Computed values

c-In₂O₃, vanadium-for-In substitution, on the In site with 6 O neighbours at a mean 2.19 Å, net spin 1 μB at charge +1 and 2 μB at charge 0 | r²SCAN (remark: one charge would lose its carrier to a band; this method missed its lab check) | (0/1+) CTL above the VBM: 1.95 eV | donor ionization energy (0/1+): -0.28 eV
NTa₂ in #162, Si impurity, rich limits set by the pure elements or spontaneous vacancies, ignoring other compounds | PBEsol on r²SCAN geometries (remark: the same calculation in r2SCAN missed its lab check) | Q (V_Ta mechanism, equilibrium, Ta-rich, from the most stable site): 5.96 eV | activation energy for Ta-vacancy-mediated diffusion at equilibrium under N-rich conditions, referenced to the most stable site: 3.72 eV
quartz (O₂Si) in #154, Si monovacancy, net spin 1 μB at charge -1 and 0 μB at charge -2, in a metastable form at charge -1 | r²SCAN (remark: one charge is never the lowest (negative U)) | mass-weighted atomic displacement between the relaxed -1 and -2 charge states: 2.31 amu^½ Å | largest single-atom relaxation between charge states -1 and -2: 0.24 Å
reaction CO* → C* + O* on Si-terminated C54-TiSi2(111) | harmonic transition-state theory on optB88-vdW//rev-vdW-DF2 (remark: the same calculation in rev-vdW-DF2 missed its lab check on barriers; the surface itself rearranges; a much lower path may exist; only an estimate, as no saddle converged) | log10(k1/s⁻¹), forward step, T = 200 °C: 2.1 | log10(k1/s⁻¹), forward step, T = 300 °C: 3.8 | log10(k1/s⁻¹), forward step, T = 400 °C: 5.0 | log10 of the reverse rate coefficient in s⁻¹ per surface site at 300 °C, for unit coverages of the reacting species: -4.7 | log10 of the reactive uptake coefficient per gas-surface collision at T = 300 °C: -1.2
clean (1̄11) face of HfO₂ in the monoclinic phase, surface Hf atom (bonded to 6 O, and to C of the adsorbate; 0.9 Å below the adsorbate-free surface's top heavy atom) beside intact adsorbed ZnEt2, coverage 0.76 per nm² | r²SCAN ΔSCF on r²SCAN+rVV10 geometries (remark: its lab check passed, but had no case like this; its calibration, in a metal, may not carry over; less sure for a transition metal in a compound) | Hf 4f7/2 XPS binding energy referred to the vacuum level of the surface before adsorption and calibrated to a single measured peak: 21.59 eV
InGaZnO₄ (amorphous, quench rate = 3 K/ps), Zn atom (bonded to 4 O at 1.89 to 2.06 Å) (the higher in coupling of 2 such), defect-free, quenched sample 4 | LAK on r²SCAN geometries (remark: such values missed their lab check; a learned potential made the glass) | electric quadrupole interaction constant C_Q(⁶⁷Zn): -21.5 MHz
pair of neutral Xe and Tl atoms in vacuum, lowest electronic state found | scalar-relativistic r²SCAN | highest occupied molecular orbital energy at a separation of 0.9 Å: -2.42 eV | highest occupied molecular orbital energy at a separation of 1 Å: -2.08 eV | highest occupied molecular orbital energy at a separation of 1.1 Å: -2.22 eV | highest occupied molecular orbital energy at a separation of 1.2 Å: -2.38 eV | highest occupied molecular orbital energy at a separation of 1.3 Å: -2.51 eV | highest occupied molecular orbital energy at a separation of 1.4 Å: -2.60 eV
reaction SiH2Cl2* → SiHCl2* + H* on Si-terminated CoSi2(111) precovered with 5.4 SiCl per nm², 1.12 nm² cell | optB88-vdW//rev-vdW-DF2 (remark: not checked against measurements) | reaction energy relative to isolated adsorbed species, without coadsorbate interactions: -0.18 eV